Relaxed structures from a DFT study of these cases:
- the Mg-O pair (Mg on Ru's site and interstitial O) in Ru (P63/mmc); 96-site supercell
- Mg on Ru's site in Ru (P63/mmc); 96-site supercell
- interstitial O in Ru (P63/mmc); 96-site supercell

They can include metastable forms, forms that only their symmetry keeps from distorting, and reference structures, such as a clean host or a free molecule. Many lattices were held, and may come from another functional. Learned potentials proposed many of the starting structures, and made any amorphous part.

A supercell with Mg in place of Ru and interstitial O (1 Mg, 1 O and 95 Ru atoms), relaxed in r2SCAN:
97
Lattice="10.8325 0 0 -5.4162 9.3812 0 0 0 12.8055" pbc="T T T"
Ru 2.763 1.562 1.082
Ru 5.416 1.555 1.069
Ru 8.069 1.562 1.082
Ru 4.056 3.905 1.071
Ru 6.777 3.905 1.071
Ru -1.38 3.957 1.082
Ru 1.38 3.957 1.082
Ru 0 6.242 1.068
Ru -2.701 6.258 1.069
Ru 2.701 6.258 1.069
Ru 5.416 6.262 1.071
Ru -4.033 8.552 1.082
Ru -1.365 8.606 1.068
Ru 1.365 8.606 1.068
Ru 4.033 8.552 1.082
Mg 0 1.564 1.421
Ru 4.064 0.785 3.213
Ru 6.768 0.785 3.213
Ru 2.698 3.121 3.195
Ru 5.416 3.127 3.203
Ru 8.134 3.121 3.195
Ru -1.358 5.473 3.213
Ru 1.358 5.473 3.213
Ru 4.062 5.472 3.203
Ru 6.77 5.472 3.203
Ru -2.71 7.814 3.213
Ru 0 7.818 3.193
Ru 2.71 7.814 3.213
Ru 5.416 7.829 3.195
Ru 1.408 0.75 3.308
Ru 9.424 0.75 3.308
Ru 0 3.19 3.308
Ru 0 1.564 5.33
Ru 5.416 1.566 5.34
Ru 4.063 3.909 5.332
Ru 6.77 3.909 5.332
Ru -2.71 6.253 5.34
Ru 0 6.255 5.33
Ru 2.71 6.253 5.34
Ru 5.416 6.254 5.332
Ru -1.353 8.599 5.33
Ru 1.353 8.599 5.33
Ru 2.726 1.572 5.362
Ru 8.106 1.572 5.362
Ru -1.37 3.92 5.362
Ru 1.37 3.92 5.362
Ru -4.06 8.58 5.362
Ru 4.06 8.58 5.362
Ru 1.36 0.778 7.47
Ru 4.07 0.778 7.47
Ru 6.763 0.778 7.47
Ru 9.472 0.778 7.47
Ru 0 3.134 7.47
Ru 2.714 3.131 7.454
Ru 5.416 3.13 7.47
Ru 8.118 3.131 7.454
Ru -1.355 5.481 7.47
Ru 1.355 5.481 7.47
Ru 4.065 5.471 7.47
Ru 6.768 5.471 7.47
Ru -2.701 7.813 7.47
Ru 0 7.818 7.465
Ru 2.701 7.813 7.47
Ru 5.416 7.811 7.454
Ru 0 1.564 9.562
Ru 2.73 1.574 9.582
Ru 5.416 1.567 9.598
Ru 8.102 1.574 9.582
Ru -1.375 3.923 9.582
Ru 1.375 3.923 9.582
Ru 4.062 3.909 9.599
Ru 6.771 3.909 9.599
Ru -2.711 6.253 9.598
Ru 0 6.262 9.599
Ru 2.711 6.253 9.598
Ru 5.416 6.255 9.599
Ru -4.06 8.575 9.582
Ru -1.347 8.596 9.599
Ru 1.347 8.596 9.599
Ru 4.06 8.575 9.582
Ru 1.5 0.698 11.633
Ru 9.333 0.698 11.633
Ru 0 3.295 11.633
Ru 4.067 0.786 11.731
Ru 6.765 0.786 11.731
Ru 2.713 3.13 11.743
Ru 5.416 3.127 11.74
Ru 8.12 3.13 11.743
Ru -1.36 5.475 11.731
Ru 1.36 5.475 11.731
Ru 4.062 5.473 11.74
Ru 6.771 5.473 11.74
Ru -2.709 7.811 11.731
Ru 0 7.818 11.74
Ru 2.709 7.811 11.731
Ru 5.416 7.813 11.743
O 0 1.564 12.44

A supercell with Mg in place of Ru and interstitial O (1 Mg, 1 O and 95 Ru atoms), relaxed in r2SCAN:
97
Lattice="10.8325 0 0 -5.4162 9.3812 0 0 0 12.8055" pbc="T T T"
O 1.299 0.814 0.521
Ru 5.431 1.547 1.065
Ru 8.059 1.561 1.066
Mg -0.213 1.687 1.114
Ru 4.051 3.916 1.072
Ru 6.774 3.907 1.065
Ru -1.385 3.966 1.066
Ru 1.383 3.953 1.067
Ru -2.687 6.25 1.065
Ru -0.006 6.249 1.068
Ru 2.704 6.257 1.066
Ru 5.405 6.26 1.072
Ru -1.354 8.6 1.075
Ru 1.355 8.607 1.068
Ru 4.038 8.552 1.067
Ru 2.866 1.662 1.201
Ru -4.069 8.414 1.201
Ru 4.095 0.775 3.236
Ru 6.774 0.784 3.213
Ru 5.425 3.129 3.211
Ru 8.132 3.123 3.193
Ru 2.703 3.154 3.236
Ru -1.354 5.468 3.213
Ru 1.355 5.474 3.214
Ru 4.061 5.473 3.212
Ru 6.773 5.464 3.211
Ru -2.686 7.793 3.236
Ru -0.002 7.819 3.212
Ru 2.707 7.816 3.214
Ru 5.391 7.808 3.236
Ru 1.376 0.769 3.278
Ru 9.46 0.761 3.26
Ru 0.009 3.153 3.26
Ru -0.002 1.565 5.32
Ru 2.72 1.568 5.349
Ru 5.423 1.568 5.346
Ru 8.113 1.57 5.347
Ru -1.365 3.915 5.347
Ru 1.357 3.92 5.345
Ru 4.067 3.912 5.339
Ru 6.775 3.906 5.339
Ru -2.708 6.246 5.346
Ru 5.416 6.249 5.339
Ru -0.001 6.255 5.336
Ru 2.707 6.255 5.342
Ru -4.06 8.587 5.349
Ru -1.349 8.597 5.348
Ru 1.353 8.6 5.336
Ru 4.054 8.591 5.345
Ru 1.351 0.784 7.46
Ru 4.074 0.778 7.469
Ru 6.767 0.781 7.471
Ru 9.469 0.776 7.462
Ru 0 3.138 7.462
Ru 2.708 3.138 7.458
Ru 5.418 3.129 7.479
Ru 8.121 3.129 7.473
Ru -1.355 5.475 7.471
Ru 1.354 5.479 7.469
Ru 4.062 5.473 7.47
Ru 6.77 5.47 7.479
Ru -2.7 7.809 7.469
Ru 0.002 7.817 7.469
Ru 2.702 7.815 7.469
Ru 5.407 7.812 7.458
Ru -0.043 1.588 9.544
Ru 2.75 1.591 9.546
Ru -4.065 8.549 9.546
Ru 5.414 1.563 9.601
Ru 8.112 1.568 9.591
Ru -1.364 3.918 9.591
Ru 1.359 3.921 9.589
Ru 4.057 3.912 9.601
Ru 6.772 3.908 9.616
Ru -2.709 6.256 9.601
Ru -0.001 6.257 9.609
Ru 2.707 6.255 9.604
Ru 5.411 6.257 9.601
Ru -1.35 8.597 9.6
Ru 1.351 8.598 9.609
Ru 4.054 8.589 9.589
Ru 1.346 0.786 11.43
Ru 4.06 0.789 11.72
Ru 6.763 0.785 11.728
Ru 9.452 0.775 11.667
Ru 2.707 3.132 11.724
Ru 5.411 3.126 11.74
Ru 8.134 3.121 11.746
Ru -0.008 3.154 11.667
Ru -1.361 5.477 11.728
Ru 1.352 5.472 11.733
Ru 4.063 5.472 11.737
Ru 6.768 5.477 11.74
Ru -2.715 7.816 11.72
Ru -0.006 7.821 11.74
Ru 2.707 7.82 11.733
Ru 5.412 7.816 11.724

A supercell with Mg in place of Ru and interstitial O (1 Mg, 1 O and 95 Ru atoms), relaxed in r2SCAN:
97
Lattice="10.8325 0 0 -5.4162 9.3812 0 0 0 12.8055" pbc="T T T"
Mg -0.001 1.545 1.07
Ru 2.738 1.57 1.064
Ru 5.417 1.561 1.065
Ru 8.073 1.558 1.089
Ru 1.388 3.935 1.091
Ru 4.061 3.903 1.066
Ru 6.776 3.9 1.092
Ru -2.702 6.27 1.092
Ru 0 6.257 1.09
Ru 2.698 6.255 1.065
Ru 5.422 6.258 1.065
Ru -4.043 8.569 1.064
Ru -1.359 8.6 1.065
Ru 1.357 8.606 1.066
Ru 4.048 8.569 1.064
Ru -1.351 3.926 1.447
Ru 1.359 0.784 3.244
Ru 4.061 0.785 3.197
Ru 6.769 0.783 3.213
Ru 2.703 3.126 3.199
Ru 5.416 3.13 3.204
Ru 1.362 5.48 3.219
Ru 4.062 5.477 3.199
Ru 6.764 5.477 3.212
Ru -2.713 7.819 3.208
Ru 0.002 7.82 3.202
Ru 2.71 7.816 3.202
Ru 5.414 7.824 3.191
Ru 9.466 0.768 3.255
Ru 0.06 3.112 3.309
Ru 8.068 3.088 3.274
Ru -1.356 5.55 3.29
Ru -0.001 1.552 5.34
Ru 2.714 1.567 5.338
Ru 5.412 1.564 5.331
Ru 4.059 3.909 5.333
Ru 6.759 3.911 5.345
Ru 0.009 6.265 5.342
Ru 2.712 6.256 5.341
Ru 5.413 6.259 5.334
Ru -4.063 8.593 5.339
Ru -1.356 8.603 5.325
Ru 1.354 8.598 5.332
Ru 4.059 8.587 5.342
Ru 8.112 1.555 5.355
Ru -1.363 3.913 5.351
Ru 1.372 3.92 5.356
Ru -2.722 6.265 5.352
Ru 1.36 0.777 7.463
Ru 4.063 0.78 7.462
Ru 6.76 0.775 7.465
Ru 9.476 0.773 7.46
Ru 0.005 3.123 7.469
Ru 2.715 3.123 7.464
Ru 5.409 3.124 7.464
Ru 8.12 3.121 7.466
Ru -1.354 5.482 7.468
Ru 1.362 5.479 7.461
Ru 4.063 5.473 7.469
Ru 6.763 5.475 7.462
Ru -2.707 7.823 7.464
Ru 0 7.825 7.463
Ru 2.705 7.814 7.468
Ru 5.416 7.818 7.466
Ru 0 1.532 9.574
Ru 8.111 1.538 9.564
Ru 2.721 1.562 9.589
Ru 5.407 1.559 9.591
Ru -1.361 3.91 9.565
Ru 1.384 3.92 9.571
Ru 4.06 3.906 9.601
Ru 6.746 3.916 9.573
Ru -2.732 6.271 9.567
Ru 0.023 6.273 9.571
Ru 2.711 6.253 9.592
Ru 5.416 6.258 9.598
Ru -4.06 8.589 9.595
Ru -1.354 8.607 9.599
Ru 1.354 8.597 9.601
Ru 4.061 8.585 9.588
Ru 0.169 3.049 11.596
Ru 7.97 3.028 11.617
Ru -1.352 5.657 11.61
Ru 1.363 0.773 11.686
Ru 4.065 0.783 11.736
Ru 6.773 0.777 11.728
Ru 9.46 0.761 11.679
Ru 2.711 3.135 11.742
Ru 5.416 3.133 11.734
Ru 1.362 5.475 11.727
Ru 4.065 5.47 11.737
Ru 6.768 5.475 11.733
Ru -2.716 7.814 11.734
Ru 0.009 7.815 11.735
Ru 2.708 7.815 11.734
Ru 5.421 7.823 11.745
O -1.349 3.908 12.377

A supercell with Mg in place of Ru and interstitial O (1 Mg, 1 O and 95 Ru atoms), relaxed in r2SCAN:
97
Lattice="10.8325 0 0 -5.4162 9.3812 0 0 0 12.8055" pbc="T T T"
Mg -0.012 1.529 1.118
Ru 8.084 1.538 1.105
Ru 2.749 1.572 1.068
Ru 5.408 1.555 1.079
Ru -1.372 3.931 1.096
Ru 1.401 3.944 1.099
Ru 4.064 3.911 1.075
Ru 6.749 3.917 1.104
Ru -2.727 6.281 1.098
Ru 0.024 6.266 1.098
Ru 2.708 6.261 1.077
Ru 5.419 6.265 1.076
Ru -4.046 8.577 1.066
Ru -1.358 8.613 1.075
Ru 1.359 8.601 1.072
Ru 4.044 8.564 1.074
Ru 4.06 0.785 3.213
Ru 6.759 0.777 3.212
Ru 0.003 3.142 3.247
Ru 2.711 3.122 3.205
Ru 5.409 3.124 3.211
Ru 8.124 3.123 3.2
Ru -1.355 5.48 3.206
Ru 1.362 5.479 3.214
Ru 4.063 5.477 3.207
Ru 6.765 5.478 3.212
Ru -2.711 7.827 3.21
Ru -0.001 7.825 3.207
Ru 2.708 7.815 3.209
Ru 5.416 7.829 3.196
Ru 1.374 0.775 3.252
Ru 9.463 0.769 3.251
Ru -0.001 1.55 5.309
Ru 2.715 1.566 5.35
Ru 5.411 1.562 5.35
Ru 8.11 1.55 5.33
Ru -1.361 3.912 5.331
Ru 1.372 3.921 5.333
Ru 4.057 3.907 5.337
Ru 6.757 3.912 5.323
Ru -2.72 6.263 5.327
Ru 0.008 6.262 5.326
Ru 2.71 6.254 5.342
Ru 5.412 6.259 5.332
Ru -4.064 8.591 5.343
Ru -1.357 8.601 5.342
Ru 1.351 8.598 5.334
Ru 4.058 8.588 5.343
Ru 0.059 3.089 7.391
Ru 8.064 3.09 7.388
Ru -1.355 5.538 7.394
Ru 1.349 0.779 7.468
Ru 4.061 0.78 7.48
Ru 6.767 0.776 7.468
Ru 9.474 0.772 7.458
Ru 2.702 3.129 7.475
Ru 5.414 3.127 7.468
Ru 1.36 5.476 7.463
Ru 4.061 5.473 7.476
Ru 6.762 5.474 7.459
Ru -2.71 7.814 7.466
Ru -0.002 7.815 7.468
Ru 2.705 7.812 7.474
Ru 5.414 7.818 7.47
Ru -1.354 3.906 9.233
Ru 0.007 1.556 9.583
Ru 2.708 1.566 9.603
Ru 5.42 1.565 9.602
Ru 8.108 1.564 9.579
Ru 1.358 3.904 9.596
Ru 4.063 3.904 9.608
Ru 6.768 3.898 9.578
Ru 2.707 6.25 9.603
Ru -2.707 6.259 9.577
Ru -0.003 6.26 9.584
Ru 5.421 6.255 9.608
Ru -4.059 8.591 9.599
Ru -1.356 8.592 9.61
Ru 1.349 8.599 9.606
Ru 4.06 8.592 9.599
O -1.35 3.892 11.111
Ru 1.364 0.778 11.703
Ru 4.068 0.781 11.731
Ru 6.776 0.776 11.74
Ru 9.465 0.764 11.689
Ru 2.726 3.14 11.745
Ru 5.42 3.133 11.74
Ru 1.367 5.486 11.741
Ru 4.068 5.473 11.737
Ru 6.768 5.472 11.742
Ru -2.715 7.813 11.737
Ru 0.009 7.815 11.741
Ru 2.709 7.817 11.73
Ru 5.42 7.827 11.743
Ru 0.193 3.038 11.849
Ru 7.963 3.027 11.869
Ru -1.351 5.654 11.855

A supercell with Mg in place of Ru and interstitial O (1 Mg, 1 O and 95 Ru atoms), relaxed in r2SCAN:
97
Lattice="10.8325 0 0 -5.4162 9.3812 0 0 0 12.8055" pbc="T T T"
O -1.291 2.309 0.109
Mg 0.114 1.498 1.134
Ru 7.99 1.466 1.121
Ru 2.752 1.571 1.067
Ru 5.412 1.554 1.069
Ru 4.062 3.9 1.064
Ru 6.749 3.921 1.092
Ru 1.401 3.95 1.086
Ru -1.337 4.074 1.121
Ru -2.702 6.263 1.069
Ru -0.01 6.251 1.071
Ru 2.696 6.261 1.065
Ru 5.423 6.259 1.064
Ru 4.05 8.538 1.086
Ru -4.046 8.557 1.067
Ru -1.362 8.604 1.068
Ru 1.352 8.61 1.071
Ru 4.06 0.784 3.212
Ru 6.757 0.776 3.229
Ru 2.704 3.123 3.197
Ru 5.411 3.128 3.209
Ru 8.136 3.12 3.209
Ru -1.356 5.487 3.229
Ru 1.358 5.476 3.216
Ru 4.062 5.473 3.198
Ru 6.767 5.476 3.209
Ru -2.711 7.818 3.212
Ru -0.002 7.819 3.205
Ru 2.707 7.812 3.216
Ru 5.417 7.823 3.197
Ru 1.379 0.767 3.271
Ru 9.464 0.765 3.25
Ru 0.007 3.148 3.25
Ru -0.002 1.565 5.323
Ru 5.411 1.564 5.342
Ru 8.116 1.566 5.347
Ru -1.361 3.915 5.347
Ru 1.363 3.914 5.343
Ru 4.06 3.912 5.332
Ru 6.773 3.907 5.33
Ru -2.711 6.258 5.342
Ru 0.002 6.259 5.338
Ru 2.713 6.252 5.341
Ru 5.413 6.254 5.332
Ru -1.355 8.6 5.335
Ru 1.351 8.596 5.338
Ru 4.062 8.589 5.343
Ru 2.719 1.568 5.351
Ru -4.061 8.588 5.351
Ru 1.355 0.781 7.471
Ru 4.064 0.777 7.471
Ru 6.765 0.778 7.469
Ru 9.477 0.78 7.468
Ru 0.001 3.129 7.468
Ru 2.715 3.126 7.46
Ru 5.416 3.129 7.467
Ru 8.127 3.126 7.466
Ru -1.353 5.479 7.469
Ru 1.358 5.478 7.47
Ru 4.065 5.471 7.472
Ru 6.768 5.472 7.467
Ru -2.703 7.818 7.471
Ru -0.003 7.819 7.468
Ru 2.706 7.811 7.47
Ru 5.421 7.813 7.46
Ru 0.004 1.562 9.592
Ru 2.716 1.568 9.594
Ru 5.414 1.563 9.594
Ru 8.115 1.563 9.589
Ru -1.358 3.917 9.589
Ru 1.375 3.918 9.578
Ru 4.065 3.904 9.603
Ru 6.769 3.909 9.593
Ru -2.709 6.257 9.594
Ru 0.002 6.26 9.597
Ru 2.712 6.252 9.599
Ru 5.422 6.254 9.603
Ru -4.062 8.59 9.594
Ru -1.354 8.6 9.612
Ru 1.35 8.595 9.597
Ru 4.064 8.577 9.578
Ru 9.459 0.642 11.66
Ru 1.376 0.769 11.687
Ru 4.061 0.789 11.731
Ru 6.74 0.762 11.709
Ru 2.698 3.13 11.74
Ru 5.433 3.128 11.735
Ru 0.111 3.214 11.66
Ru 8.052 3.169 11.707
Ru -1.352 5.509 11.709
Ru 1.354 5.463 11.729
Ru 4.066 5.47 11.734
Ru 6.778 5.458 11.735
Ru -2.715 7.815 11.731
Ru 0.006 7.814 11.737
Ru 2.717 7.822 11.729
Ru 5.408 7.825 11.74
